- reaction Ir(EtCp)(cod)* → Ir(cod)* + (EtCp)* on Ir(211) precovered with 5.5 H per nm², 1.82 nm² cell, cod: 1,5-cyclooctadiene: harmonic transition-state theory on RPBE//rev-vdW-DF2 (remark: an adsorbate's ring lies on the surface, and has nearly left its metal; the barrier may be far too high, as the path may not begin at the reactant's lowest pose; DFT didn't follow the whole path; may be too fast, as any rise to the separated fragments isn't counted; the reactant is unbound in this method, so this means little) log10 of the forward rate coefficient in s⁻¹ at 200 °C 9.1, log10 of the forward rate coefficient in s⁻¹ at 300 °C 10.3, log10 of the forward rate coefficient in s⁻¹ at 400 °C 11.1
- reaction cyclo[C(CHC)CCCHCH]* → cyclo[CCCCHCH]* + CHC* on Ru(10-15) precovered with 8.9 O per nm², 1.35 nm² cell: harmonic transition-state theory on optB88-vdW//rev-vdW-DF2 (remark: the same calculation in rev-vdW-DF2 missed its lab check on clean surfaces' barriers; the layer rearranges into a higher form than its reference, and a lower one may exist; the search may have missed a lower arrangement of the layer) log10 of the forward rate coefficient in s⁻¹ at 200 °C -2.1, log10 of the forward rate coefficient in s⁻¹ at 300 °C 0.6, log10 of the forward rate coefficient in s⁻¹ at 400 °C 2.5, log10 of the reverse reaction rate per site in s⁻¹ at unit coverages and 300 °C 5.4
- Si3H8* → SiH3SiHSiH3* + H* on the Si-terminated tetragonal WSi2(112) surface with 4.8 CH3/nm² preadsorbed, 1.24 nm² cell: harmonic transition-state theory on RPBE//rev-vdW-DF2 (remark: the barrier may be too high, as the path starts above the reactants' lowest state; the surface itself rearranges; the layer rearranges into a higher form than its reference, and a lower one may exist; the reactant is unbound in this method, so this means little) log10 of the forward rate coefficient in s⁻¹ at 200 °C -9.8, log10 of the forward rate coefficient in s⁻¹ at 300 °C -5.9, log10 of the forward rate coefficient in s⁻¹ at 400 °C -3.2
- reaction Mo(CH3C(O)CC(CH3)O)(acac)* → Mo(acac)* + CH3C(O)CC(CH3)O* on Mo(110) precovered with 11.4 O per nm², 1.75 nm² cell, acac: acetylacetonate: harmonic transition-state theory on rev-vdW-DF2 (remark: this method missed its lab check on clean surfaces' barriers; the layer rearranges into a higher form than its reference, and a lower one may exist; an adsorbed state may be short-lived; the layer has a lower arrangement that the search missed; the barrier may be too low, as DFT didn't follow the whole path) log10 of the forward rate coefficient in s⁻¹ at 200 °C -0.9, log10 of the forward rate coefficient in s⁻¹ at 300 °C 1.5, log10 of the forward rate coefficient in s⁻¹ at 400 °C 3.3
- cleavage of hydrogen from surface-bound CH3NH, with CH3N and H both staying adsorbed, on Ni2Al3(10-11) terminated by aluminum: harmonic transition-state theory on r2SCAN+rVV10//rev-vdW-DF2 (remark: the same calculation in rev-vdW-DF2 missed its lab check on barriers) log10 of the forward rate coefficient in s⁻¹ at 200 °C -1.3, log10 of the forward rate coefficient in s⁻¹ at 300 °C 1.3, log10 of the forward rate coefficient in s⁻¹ at 400 °C 3.2, log10 of the reverse reaction rate per site in s⁻¹ at unit coverages and 300 °C -0.6
- fragmentation of surface-bound AlCp(CH3CH(CH2)CH3)2 into Al(CH3CH(CH2)CH3)2 and cyclopentadienyl adsorbates on the aluminum/ruthenium-terminated (110) facet of RuAl: harmonic transition-state theory on RPBE//rev-vdW-DF2 (remark: an adsorbate's ring lies on the surface, and has nearly left its metal) log10 of the forward rate coefficient in s⁻¹ at 200 °C 12.7, log10 of the forward rate coefficient in s⁻¹ at 300 °C 13.0, log10 of the forward rate coefficient in s⁻¹ at 400 °C 13.1
- Cl-loss step SiBrCl* → SiBr* + Cl* on the ScSi(010) slab (Sc/Si-terminated, bulk cell edges c < a < b): harmonic transition-state theory on rev-vdW-DF2 (remark: this method missed its lab check on barriers; the barrier may be far too high, as the path may not begin at the reactant's lowest pose; the saddle is mainly another motion than the bond's breaking) log10 of the forward rate coefficient in s⁻¹ at 200 °C 5.8, log10 of the forward rate coefficient in s⁻¹ at 300 °C 7.0, log10 of the forward rate coefficient in s⁻¹ at 400 °C 7.8
- cyclo[C(CH3)CH2CH2CH2CH2]* + * → cyclo[C(CH3)CH2CH2CH2CH]* + H* on Al-terminated ZrAl3(110) in the D0_23 structure: harmonic transition-state theory on optB88-vdW//rev-vdW-DF2 (remark: the same calculation in rev-vdW-DF2 missed its lab check on barriers) log10 of the forward rate coefficient in s⁻¹ at 200 °C 2.4, log10 of the forward rate coefficient in s⁻¹ at 300 °C 4.3, log10 of the forward rate coefficient in s⁻¹ at 400 °C 5.6, log10 of the reverse reaction rate per site in s⁻¹ at unit coverages and 300 °C 3.9
- dissociation of adsorbed CHCCHCHC to adsorbed CHCCH and CHC on N-terminated ε-TaN(10-11): harmonic transition-state theory on optB88-vdW//rev-vdW-DF2 (remark: the same calculation in rev-vdW-DF2 missed its lab check on barriers; the barrier may be far too high, as the path may not begin at the reactant's lowest pose) log10 of the forward rate coefficient in s⁻¹ at 200 °C 3.6, log10 of the forward rate coefficient in s⁻¹ at 300 °C 5.4, log10 of the forward rate coefficient in s⁻¹ at 400 °C 6.7, log10 of the reverse reaction rate per site in s⁻¹ at unit coverages and 300 °C 3.1
- Al(N(CH3)2)3I* → Al(N(CH3)2)3* + I* on the Al/Cu-terminated η2-CuAl(001) surface (axis setting b < c < a): harmonic transition-state theory on rev-vdW-DF2 (remark: this method missed its lab check on barriers) log10 of the forward rate coefficient in s⁻¹ at 200 °C 4.8, log10 of the forward rate coefficient in s⁻¹ at 300 °C 6.4, log10 of the forward rate coefficient in s⁻¹ at 400 °C 7.6, log10 of the reverse reaction rate per site in s⁻¹ at unit coverages and 300 °C 3.3
- the reaction SiH3I* → SiH2I* + H* on Co/Si-terminated CoSi2(110): harmonic transition-state theory on optB88-vdW//rev-vdW-DF2 (remark: the same calculation in rev-vdW-DF2 missed its lab check on barriers; it probably has a faster way to split) log10 of the forward rate coefficient in s⁻¹ at 200 °C 12.3, log10 of the forward rate coefficient in s⁻¹ at 300 °C 12.4, log10 of the forward rate coefficient in s⁻¹ at 400 °C 12.6, log10 of the reverse reaction rate per site in s⁻¹ at unit coverages and 300 °C 11.2, common logarithm of the reaction probability per molecule striking the surface from the gas at 300 °C 0.0
- surface reaction Ti(CH3)Cl3* + SiCl3* → Ti(CH3)Cl2* + SiCl4* on the Si-terminated C49-TiSi2(021) surface (axes a < c < b): harmonic transition-state theory on RPBE//rev-vdW-DF2 (remark: an adsorbed state has a lower form, perhaps behind a barrier; the path may rise further; only an estimate, as no saddle converged; further bonds break past the saddle) log10 of the site-normalized forward rate constant in s⁻¹ at unit coverages, 200 °C 7.0, log10 of the site-normalized forward rate constant in s⁻¹ at unit coverages, 300 °C 7.8, log10 of the site-normalized forward rate constant in s⁻¹ at unit coverages, 400 °C 8.4
- CH3NC(CH3)NC* + O* → CH2NC(CH3)NC* + OH* step on the (0001) surface of Co: harmonic transition-state theory on optB88-vdW//rev-vdW-DF2 (remark: the same calculation in rev-vdW-DF2 missed its lab check on barriers) log10 of the site-normalized forward rate constant in s⁻¹ at unit coverages, 200 °C -1.7, log10 of the site-normalized forward rate constant in s⁻¹ at unit coverages, 300 °C 0.7, log10 of the site-normalized forward rate constant in s⁻¹ at unit coverages, 400 °C 2.4, log10 of the reverse reaction rate per site in s⁻¹ at unit coverages and 300 °C 4.9
- the reaction Al(CH3)2Cl* → Al(CH3)2* + Cl* on Al-terminated θ-CuAl2(001) precovered with 3.8 (Cp) per nm², 1.83 nm² cell: harmonic transition-state theory on RPBE//rev-vdW-DF2 (remark: the surface itself rearranges; an adsorbed state may be short-lived; the barrier may be far too high, as the path may not begin at the reactant's lowest pose; the layer rearranges into a higher form than its reference, and a lower one may exist; the search may have missed a lower arrangement of the layer; only an estimate, as no saddle converged; may be too fast, as any rise to the separated fragments isn't counted) log10 of the forward rate coefficient in s⁻¹ at 200 °C 0.9, log10 of the forward rate coefficient in s⁻¹ at 300 °C 2.9, log10 of the forward rate coefficient in s⁻¹ at 400 °C 4.3
- the reaction Rh(cod)(Cp)* → Rh(Cp)* + cod* on Rh(111) precovered with 7.6 CO per nm², 1.57 nm² cell, cod: 1,5-cyclooctadiene: harmonic transition-state theory on rev-vdW-DF2 (remark: this method missed its lab check on clean surfaces' barriers; the barrier may be too high, as the path starts above the reactants' lowest state; DFT didn't follow the whole path; may be too fast, as any rise to the separated fragments isn't counted) log10 of the forward rate coefficient in s⁻¹ at 200 °C -10.6, log10 of the forward rate coefficient in s⁻¹ at 300 °C -6.5, log10 of the forward rate coefficient in s⁻¹ at 400 °C -3.6
- reaction Pt(Cp)* + O* → Pt(cyclo[CCHCHCHCH])* + OH* on Pt(111): harmonic transition-state theory on RPBE//rev-vdW-DF2 log10 of the site-normalized forward rate constant in s⁻¹ at unit coverages, 200 °C -4.9, log10 of the site-normalized forward rate constant in s⁻¹ at unit coverages, 300 °C -2.0, log10 of the site-normalized forward rate constant in s⁻¹ at unit coverages, 400 °C 0.0
- reaction Hf(cyclo[CCHCHCHCH])Cl* → HfCl* + cyclo[CCHCHCHCH]* on Hf/N-terminated HfN(100): harmonic transition-state theory on RPBE//rev-vdW-DF2 (remark: the saddle is mainly another motion than the bond's breaking) log10 of the forward rate coefficient in s⁻¹ at 200 °C -12.1, log10 of the forward rate coefficient in s⁻¹ at 300 °C -7.7, log10 of the forward rate coefficient in s⁻¹ at 400 °C -4.5, log10 of the reverse reaction rate per site in s⁻¹ at unit coverages and 300 °C 9.5
- reaction Si2H6* → 2 SiH3* on Si-terminated tetragonal MoSi2(112) precovered with 1.8 C6H6 per nm², 1.65 nm² cell: harmonic transition-state theory on optB88-vdW//rev-vdW-DF2 (remark: the same calculation in rev-vdW-DF2 missed its lab check on clean surfaces' barriers) log10 of the forward rate coefficient in s⁻¹ at 200 °C 0.5, log10 of the forward rate coefficient in s⁻¹ at 300 °C 2.4, log10 of the forward rate coefficient in s⁻¹ at 400 °C 3.8, decadic logarithm of the reactive sticking coefficient at 300 °C in the absence of blocking by the layer -7.5
- the reaction Al(EtCp)I* → AlI* + (EtCp)* on Al/Co-terminated CoAl(110): harmonic transition-state theory on optB88-vdW//rev-vdW-DF2 (remark: the same calculation in rev-vdW-DF2 missed its lab check on barriers; an adsorbate's ring lies on the surface, and has nearly left its metal) log10 of the forward rate coefficient in s⁻¹ at 200 °C 7.8, log10 of the forward rate coefficient in s⁻¹ at 300 °C 8.7, log10 of the forward rate coefficient in s⁻¹ at 400 °C 9.4
- reaction SiH3N(CH3)2* → N(CH3)2* + SiH3* on Ru/Si-terminated CsCl-type RuSi(110) precovered with 6.2 CO per nm², 0.97 nm² cell: harmonic transition-state theory on optB88-vdW//rev-vdW-DF2 (remark: the same calculation in rev-vdW-DF2 missed its lab check on clean surfaces' barriers; the surface itself rearranges; an adsorbed state may be short-lived; no saddle was found on the path; may be too fast, as any rise to the separated fragments isn't counted) log10 of the forward rate coefficient in s⁻¹ at 200 °C 7.6, log10 of the forward rate coefficient in s⁻¹ at 300 °C 8.7, log10 of the forward rate coefficient in s⁻¹ at 400 °C 9.5
- reaction Co(iPr-dad)2* → Co(CH3CH(CH3)NCHCNCH(CH3)CH3)(iPr-dad)* + H* on Co/Si-terminated CoSi(100) precovered with 14.1 Si per nm², 1.56 nm² cell, iPr-dad: 1,4-diisopropyl-1,4-diazabutadiene: harmonic transition-state theory on RPBE//rev-vdW-DF2 (remark: the surface itself rearranges; may be too fast, as any rise to the separated fragments isn't counted; the reactant is unbound in this method, so this means little) log10 of the forward rate coefficient in s⁻¹ at 200 °C 6.0, log10 of the forward rate coefficient in s⁻¹ at 300 °C 7.3, log10 of the forward rate coefficient in s⁻¹ at 400 °C 8.3
- HCl* + * → Cl* + H* on Si/Ti-terminated Ti5Si3(0001), with * a surface site: harmonic transition-state theory on RPBE//rev-vdW-DF2 (remark: the program warned about an electronic state; the saddle is mainly another motion than the bond's breaking) log10 of the forward rate coefficient in s⁻¹ at 200 °C 12.8, log10 of the forward rate coefficient in s⁻¹ at 300 °C 12.8, log10 of the forward rate coefficient in s⁻¹ at 400 °C 12.8, log10 of the reverse reaction rate per site in s⁻¹ at unit coverages and 300 °C -14.9, common logarithm of the reaction probability per molecule striking the surface from the gas at 300 °C -1.2
- CNH* → NH* + C* on Al-terminated NiAl(100): harmonic transition-state theory on optB88-vdW//rev-vdW-DF2 (remark: the same calculation in rev-vdW-DF2 missed its lab check on barriers) log10 of the forward rate coefficient in s⁻¹ at 200 °C 3.3, log10 of the forward rate coefficient in s⁻¹ at 300 °C 5.1, log10 of the forward rate coefficient in s⁻¹ at 400 °C 6.3, log10 of the reverse reaction rate per site in s⁻¹ at unit coverages and 300 °C -3.5
- dissociation of adsorbed SiHCl3 into adsorbed SiHCl2 and Cl on Ni/Si-terminated NiSi(111) with 7.8 preadsorbed Ni atoms per nm², 1.16 nm² cell: harmonic transition-state theory on rev-vdW-DF2 (remark: this method missed its lab check on clean surfaces' barriers; an adsorbed state may be short-lived; it may split as it lands; only an estimate, as no saddle converged) log10 of the forward rate coefficient in s⁻¹ at 200 °C 10.6, log10 of the forward rate coefficient in s⁻¹ at 300 °C 10.9, log10 of the forward rate coefficient in s⁻¹ at 400 °C 11.1